Calculated properties

rev-vdW-DF2 predicts that CH3Cl adsorbed on Al-terminated Al3Ti(110) (remark: this method missed its lab check) has an E$_{ads}$ (negative if bound) of -0.32 eV and a formation energy relative to CH$_{4}$(g), HCl(g) and H$_{2}$(g) of 0.53 eV. r2SCAN+rVV10 predicts that the band of the bend of OH bonded to Si (the 2nd highest in wavenumber of 3 such; one mode per cell) at the reacting site after the step O-H* + SiMe2(NMe2)2 → O-SiMe(NMe2)2* + CH4 on amorphous SiO2 with 4.1 OH per nm² (1.5 nm² cell) (remark: not checked against measurements; one small patch, and a learned potential made the glass; the product may have lower forms) has an I$_{IR}$ per cell (E ⊥ surface) of 4.0 km/mol. ωB97M-V//ωB97X-D3(BJ) gives the gas-phase dissociative electron attachment e⁻ + SiMe(OMe) → Si(OMe) + CH3⁻ (remark: not checked against measurements) a 0 K thermochemical limit for the reaction of 3.18 eV. transition-state theory on optB88-vdW//r2SCAN+rVV10 predicts that the reaction MeSH → SMe* + H* (by S-H scission; MeSH = methanethiol) on pristine Cu(111) (0.88 nm² cell, gas at 10 Pa) (remark: r2SCAN+rVV10 missed its lab check on sticking probabilities) has a k$_{B}$ T² d ln k/dT for the reaction from the adsorbed state at 250 °C of 0.44 eV, a log10 of the rate constant from the adsorbed state in s⁻¹ at 250 °C of 8.8, a log10 of the rate constant of the reverse reaction in s⁻¹ at 250 °C of 4.5 and a log10 of the reaction probability per impingement at T = 250 °C of -1.3. r²SCAN gives the asymmetric (1 $\bar{1}$ 3)/($\bar{2}$ $\bar{3}$ 4) interface between MnP-type RhSi grains misoriented by 41° an excess volume divided by interface area, δV of 0.23 Å, a minimum Si–Si separation of 2.48 Å, a shortest Si-Rh contact of 2.28 Å and a minimum Rh–Rh separation of 2.68 Å. DD-r2SCAN gives a C dopant on an O site (CO) in β-Ga$_{2}$O$_{3}$ (space group #12) (on the O site with 3 Ga neighbours at a mean 1.91 Å, net spin 0 μB at charge +2 and 1 μB at charge +1, in a metastable form at charge +1) (remark: one charge is never the lowest (negative U); such values missed their lab check) a vertical luminescence energy for conduction-band electron capture, initial defect charge +2 of 0.74 eV and a vertical optical transition energy for electron ionization at q = +1 of 3.58 eV. r2SCAN+rVV10//rev-vdW-DF2 gives the reaction Ir(cod)(Cp)* → Ir(cod)* + (Cp)* on Ir(111) (cod: 1,5-cyclooctadiene) (remark: this method puts whole depositions too far uphill) a ΔE$_{rxn}$ (species adsorbed separately) of -3.17 eV. ωB97M-V/SMD//B3LYP-D4 gives aqueous Si–O cleavage in a borosilicate glass model (cluster SiF$_{3}$-OB(OH)$_{3}$⁻, etchant HF) (3 further explicit waters, etchant at 1 mol/L, associative path) (remark: this method missed its lab check) a Gibbs free energy barrier at 25 °C (largest rise from the reactants or any preceding minimum) of 23.5 kJ mol⁻¹ and a common logarithm of the transition-state theory (TST) rate per bond per second in 1 molar etchant at 25 °C of 8.7. optB88-vdW//rev-vdW-DF2 predicts that the dissociation of adsorbed AlH$_{2}$(N(CH$_{3}$)$_{3}$) into adsorbed AlH$_{2}$ and adsorbed N(CH$_{3}$)$_{3}$ on Al-terminated RuAl(100) (remark: this method puts whole depositions too far uphill) has a ΔE$_{rxn}$ (species adsorbed separately) of -0.21 eV. r2SCAN+rVV10 predicts that Ca-Hf codoped zincblende AlN with 16.7% and 16.7% of the cations replaced, respectively (stress-free, one quasi-random Al32Ca8Hf8N48 cell) (remark: not checked against measurements) has a lattice parameter a of 4.596 Å. HSE06 ΔSCF on r2SCAN geometries gives N on O's site next to interstitial H in HfSiO4 (space group I41/amd) (charge 0, atom: O with 1 Si at 1.63 Å and 2 Hf at 2.14 to 2.29 Å, 2.1 Å from the defect) (remark: such values missed their lab check) an O 1s binding energy shift with respect to the pristine bulk of 0.09 eV. HSE06-D3(BJ)//r2SCAN+rVV10 with a CCSD(T) cluster correction predicts that the etch step (*N)2(*NH)Si(CH3) + H2O(g) → (*N)2Si(CH3)(OH)···*NH2 (H2O adding across the Si-N back bond (to *NH)) on β-Si$_{3}$N$_{4}$(0001) with a mixed termination of 6.0 NH$_{2}$ nm⁻² and 6.0 NH nm⁻² (1.50 nm² cell) (remark: not checked against measurements) has a binding energy of the reactant to the surface (negative if bound) of -0.48 eV and an E$_{rxn}$ (product minus isolated reactants) of 1.18 eV. PBEsol ΔSCF on r2SCAN geometries gives a Sb dopant on a Ga site (SbGa) in zinc-blende GaAs (charge 0, atom: Sb with 4 As at 2.69 to 2.74 Å, part of the defect) (remark: such values missed their lab check, which had only other elements; one k-point can split like atoms by about 0.3 eV; less sure, as charge may have moved towards the hole) a Sb 3d core-level binding energy shift relative to substitutional Sb on the Ga site in charge state +2 of -1.47 eV. r2SCAN+rVV10 gives Sr/Mo co-substituted ZrO$_{2}$ (monoclinic, P21/c) with cation fractions of 3.12% and 3.12%, respectively (stress-free, one quasi-random Zr30SrMoO64 cell) an effective coordination number of oxygen of 3.3 and an average bond length of O of 2.135 Å. HSE06 ΔSCF on r2SCAN geometries predicts that a Zn atom (neighbours O at 1.94, 1.95, 2.03 and 2.09 Å; nearest metal Zn at 2.67 Å) in melt-quenched amorphous InGaZnO$_{4}$ (quench rate 3 K/ps) (defect-free, quenched sample 4) (remark: not checked against measurements; a learned potential made the glass) has a Zn 2p core-level shift (CLS) from the mean Zn binding energy in the pristine film of 0.26 eV. ωB97M-V//r2SCAN+rVV10 predicts that MeSO3H adsorbed on hydroxylated α-Al2O3(0001), with 15.3 bridging OH per nm² (coverage 0.73 per nm², reacted: split into CH3SO3 (unbound) and H (on O), 1 O-H bond opened) (remark: not checked against measurements; other products may be lower) has an E$_{ads}$ for reactive adsorption from the gas phase (negative if exothermic) of -1.48 eV. harmonic transition-state theory on r2SCAN+rVV10//rev-vdW-DF2 predicts that the CHC(O)CHCC(C)CC* + O* → CCC(C)CCHC(C)O* + OH* step on the (10$\bar{1}$1) surface of Ru (remark: the same calculation in rev-vdW-DF2 missed its lab check on barriers) has a log10(k$_{f}$/s⁻¹) at 200 °C, per site at unit coverages of -4.6, a log10(k$_{f}$/s⁻¹) at 300 °C, per site at unit coverages of -1.5, a log10(k$_{f}$/s⁻¹) at 400 °C, per site at unit coverages of 0.7 and a log10 of the reverse rate constant in s⁻¹ at 300 °C, per site at unit coverages of 0.8. HSE gives an O vacancy in amorphous In-Ga oxide (In:Ga = 1:2) (mean over 13 sites with 1 In + 2 Ga around the O site) (remark: a learned potential made the glass; not checked against measurements) a smallest single-jump barrier for the vacancy to move, charge +2 of 0.88 eV. r2SCAN-D4//ωB97X-D3(BJ) predicts that the gas-phase DI channel e⁻ + PH$_{2}$ → 2e⁻ + PH⁺ + H (remark: not checked against measurements) has a 0 K thermochemical limit for the reaction of 13.63 eV. HSE predicts that a Zr dopant on an Al site (ZrAl) in wurtzite AlN (in its lowest form at each charge) (remark: not checked against measurements) has a change in defect formation energy at -1.5% volumetric strain under hydrostatic deformation, charge state +1, Fermi level at the VBM of 169 meV, a change in defect formation energy at +1.5% volumetric strain under hydrostatic deformation, charge state +1, Fermi level at the VBM of -163 meV, a change in defect formation energy at -2% biaxial strain in the (001) plane for charge state +1, with the Fermi level at the VBM of 253 meV, a change in defect formation energy at +2% biaxial strain in the (001) plane for charge state +1, with the Fermi level at the VBM of -259 meV, an E$_{form}$(ε = -1%) − E$_{form}$(ε = 0), uniaxial σ ∥ [100], q = +1, E$_{F}$ = E$_{V}$, lowest-energy orientation of 40 meV and an E$_{form}$(ε = +1%) − E$_{form}$(ε = 0), uniaxial σ ∥ [100], q = +1, E$_{F}$ = E$_{V}$, lowest-energy orientation of -45 meV. r2SCAN-D4//ωB97X-D3(BJ) predicts that the gas-phase dissociation SiF3(dmp) → SiF3 + dmp (dmp: 3-dimethylaminopropyl) (remark: not checked against measurements) has a bond dissociation energy (BDE) at 0 K of 4.07 eV. dielectric-dependent range-separated hybrid r2SCAN gives the vanadium substitutional V_Zr in free-standing ML 1T-ZrS$_{2}$ (remark: such values missed their lab check) an acceptor ionization energy (0/−) of 1.21 eV, a charge-state transition level (0/−) under the CBM of 1.65 eV, an ε(0/-1) vs. vacuum of -6.29 eV, a charge-state transition level (−/2−) referenced to the VBM of 2.45 eV, a charge-state transition level (−/2−) under the CBM of 0.41 eV and an ε(-1/-2) vs. vacuum of -5.05 eV. HSE06 ΔSCF on r2SCAN geometries gives an In atom (with a share of the trapped electrons; neighbours O at 2.08, 2.13, 2.19, 2.29 and 2.42 Å; nearest metal In at 3.03 Å; 2.13 Å from the defect) at an O vacancy (charge 0; the missing O was bonded to 4 In; nearest metals In at 1.9 Å, In at 2.1 Å, In at 2.2 Å, In at 2.6 Å and In at 3.6 Å) in amorphous indium gallium oxide with an atomic In:Ga ratio of 2:1 (remark: not checked against measurements; a learned potential made the glass; it may ionize in a larger cell) an In 3d core-level shift (CLS) from the mean In binding energy in the pristine film of -0.51 eV. DFT-LDA gives polar orthorhombic (Pca21) HfO2 with La on 12.5% of the cation sites and compensating vacancies on 3.12% of the O sites (stress-free, one quasi-random Hf28La4O62 cell, single domain, axis 1 the long one and 3 along the polarization as counted from fluorite) (remark: not checked against measurements; the polar phase is strongly distorted) a piezoelectric stress coefficient e$_{33}$ of -0.21 C m⁻², a piezoelectric stress coefficient e$_{31}$ of -0.61 C m⁻², a piezoelectric stress coefficient e$_{32}$ of -1.00 C m⁻², a piezoelectric stress coefficient e$_{15}$ of 0.21 C m⁻² and a piezoelectric stress coefficient e$_{24}$ of 0.72 C m⁻².